Simulation summary

At the DFT (PBEsol) level, Co4NiAl3 (space group P4mm, No. 99) (+1.12% [001]/[100] shear strain) shows a mean NN distance of 2.385 Å, a minimum distance from Ni to its nearest neighbors of 2.359 Å and a distance from nickel to the furthest atom in its first coordination sphere of 2.543 Å. According to HSE06 hybrid DFT, θ-aluminum(III) oxide (space group C2/m, No. 12) (+2.25% [100]/[010] shear strain) has a mean NN distance of 1.784 Å, a minimum distance from Al to its nearest neighbors of 1.752 Å and a distance from aluminum to the furthest atom in its first coordination sphere of 2.008 Å. According to HSE06 hybrid DFT, Cd5SSeTe3 (space group Cm, No. 8) (under biaxial strain of +4.5% in the (001) plane, other dimensions fixed) has a mean NN distance of 2.761 Å, a minimum distance from Cd to its nearest neighbors of 2.620 Å and a distance from cadmium to the furthest atom in its first coordination sphere of 2.960 Å. According to HSE06+D3, TiBr2I2 (space group Cmmm, No. 65) (+3.6% [001]/[100] shear strain) has a mean NN distance of 2.553 Å, a minimum distance from Ti to its nearest neighbors of 2.394 Å and a distance from titanium to the furthest atom in its first coordination sphere of 2.394 Å.